Computed values

Formula, System, Method, Remark, Energy relative to the wurtzite phase [meV per formula unit]
layered hexagonal (held flat) Al0.83Sc0.17N with compensating vacancies on 4.17% of the cation sites and compensating vacancies on 4.17% of the N sites, "cell and ions relaxed to zero stress, single Al38Sc8N46 SQS cell", DFT-PBEsol, not checked against measurements, 48.8